Simulation summary

r2SCAN predicts that Ca4RhH12 in Im-3m has a total magnetic moment per atom of 0.0 μ_B/atom.
r2SCAN predicts that LiAl2VN4 (lithium aluminum vanadium nitride) in Cmmm has a total magnetic moment per atom of 0.0 μ_B/atom.
HSE06 gives BaCu2O4 (barium copper oxide) in Fmmm a total magnetic moment per atom of 0.0 μ_B/atom.
r²SCAN+rVV10 gives H3PO2 in C2 a total magnetic moment per atom of 0.0 μ_B/atom.
r2SCAN gives the Pt-Sn compound Pt2Sn5 in R-3m a total magnetic moment per atom of 0.0 μ_B/atom.
r2SCAN gives Rb3K3NaMg7H8F13 in Pmm2 a total magnetic moment per atom of 0.0 μ_B/atom.
r2SCAN predicts that the Ca-Ni-Cd compound Ca2Ni2Cd in Immm has a total magnetic moment per atom of 0.0 μ_B/atom.
r²SCAN+U predicts that Ca2AlVO6 (calcium aluminum vanadium oxide) in P21/c has a total magnetic moment per atom of 0.0 μ_B/atom.
r²SCAN+rVV10 predicts that PbTe in P63/mmc has a total magnetic moment per atom of 0.0 μ_B/atom.
HSE06 predicts that Mg11CdO12 in P-3m1 has a total magnetic moment per atom of 0.0 μ_B/atom.
HSEsol gives zinc-blende MnS a total magnetic moment per atom of 0.0 μ_B/atom.
r2SCAN gives KIr2As2 (potassium iridium arsenide) in I4/mmm a total magnetic moment per atom of 0.0 μ_B/atom.
r2SCAN predicts that CaHf4TiCo4NiSb6 in P3m1 has a total magnetic moment per atom of 0.0 μ_B/atom.
HSE06 predicts that rutile-type MgH2 has a total magnetic moment per atom of 0.0 μ_B/atom.
r2SCAN gives Tl2In4GeSe8 in P21 a total magnetic moment per atom of 0.0 μ_B/atom.
r2SCAN predicts that Mg2BC in P63/mmc has a total magnetic moment per atom of 0.0 μ_B/atom.